monoclinic HfO2 (P21/c), C on O's site next to F on O's site, charge +2, spin 1/2, on the O site with 3 Hf at a mean 2.08 Å and the O site with 3 Hf at a mean 2.08 Å, about C1 symmetry, nucleus: F with 3 Hf at 2.15 to 2.25 Å, part of the defect, 2.74 Å from the atom with the most spin by PBEsol on HSE06 geometries (remark: in a test radical the isotropic part was over 25% off the all-electron value) => ¹⁹F isotropic hfc constant 64.7 MHz, anisotropic ¹⁹F hyperfine constant b (A∥ = a + 2b) 17.5 MHz
alpha-quartz silicon dioxide (P3_221), Mg on the Si site neighboring an interstitial F atom, charge -2, spin 1/2, about C1 symmetry, nucleus: F with 1 Si at 1.77 Å and 1 Mg at 2.09 Å, part of the defect, 2.09 Å from the atom with the most spin by r2SCAN on HSE06 geometries (remark: in a test radical the isotropic part was over 25% off the all-electron value) => ¹⁹F isotropic hfc constant 227 MHz, anisotropic ¹⁹F hyperfine constant b (A∥ = a + 2b) 244 MHz
4H-carborundum, interstitial C neighboring an interstitial F atom, 4H polytype, charge -2, spin 1/2, about Cs symmetry, nucleus: F with 4 Si at 1.91 to 2.05 Å, part of the defect, 2.39 Å from the atom with the most spin by r2SCAN on HSE06 geometries (remark: in a test radical the isotropic part was over 25% off the all-electron value) => ¹⁹F isotropic hfc constant -8.92 MHz, anisotropic ¹⁹F hyperfine constant b (A∥ = a + 2b) 3.80 MHz